Computed values

compound	space group	functional	excess of the least direct gap over the band gap by DD-r2SCANH [eV]
Zn₂GeS₄	I4̄2m	DD-r2SCANH with spin-orbit coupling	0.00
B2S2O9	C2	DD-r2SCANH	0.31
Sn₃PbO₈	Immm	DD-r2SCANH with spin-orbit coupling	0.00
InPaO4	I41/amd	DD-r2SCANH with spin-orbit coupling	0.07
Sn₃In₂S₇	P2₁/m	DD-r2SCANH with spin-orbit coupling	0.04
CuYOSe	P4/nmm	DD-r2SCANH with spin-orbit coupling	0.00
AlGeO₃	P3̄1m	DD-r2SCANH with spin-orbit coupling	0.00
baddeleyite-type NbON	-	DD-r2SCANH with spin-orbit coupling	0.13
AlZn₂NaS₄	Pmn2₁	DD-r2SCANH with spin-orbit coupling	0.00
CuAg₃S₂	I4₁/a	DD-r2SCANH with spin-orbit coupling	0.00
CuAg₂AsO₄	P1	DD-r2SCANH with spin-orbit coupling	0.57
Zr₅Mg₂O₁₂	P1̄	DD-r2SCANH with spin-orbit coupling	0.07
cubic BAs	-	DD-r2SCANH with spin-orbit coupling	2.01
Al₃AgAs₂Te₂	P4̄m2	DD-r2SCANH with spin-orbit coupling	0.03
wurtz-stannite CdLi₂GeO₄	-	DD-r2SCANH with spin-orbit coupling	0.14
TiY₂O₅	Pnma	DD-r2SCANH with spin-orbit coupling	0.00
Bi₂O₂BrCl	P4mm	DD-r2SCANH with spin-orbit coupling	0.35
Rb₃NbO₈	I4̄2m	DD-r2SCANH with spin-orbit coupling	0.17
ZnTlAsO₄	P2₁	DD-r2SCANH with spin-orbit coupling	0.10
CdOHCl	P6₃mc	DD-r2SCANH with spin-orbit coupling	0.00
Sn(OH)Cl	C2/m	DD-r2SCANH with spin-orbit coupling	0.03
ScNaTe₂	R3̄m	DD-r2SCANH with spin-orbit coupling	0.61
GaCu₂BS₄	I4̄	DD-r2SCANH with spin-orbit coupling	0.00
AlYGeO₅	Pbam	DD-r2SCANH with spin-orbit coupling	0.04
As₂SO₆	P2₁2₁2	DD-r2SCANH with spin-orbit coupling	0.26
Mg2HgS3	Fdd2	DD-r2SCANH with spin-orbit coupling	0.00
tetragonal BaO2	I4/mmm	DD-r2SCANH with spin-orbit coupling	0.00
Ca₄SrO₅	C2/m	DD-r2SCANH with spin-orbit coupling	0.32
GaZn₂CuS₄	I4̄	DD-r2SCANH with spin-orbit coupling	0.00
Al₂CaO₄	Cmcm	DD-r2SCANH	0.00
SrSn3S4	Pm	DD-r2SCANH with spin-orbit coupling	0.04
chalcopyrite-ordered Ga₂SbAs	-	DD-r2SCANH with spin-orbit coupling	0.00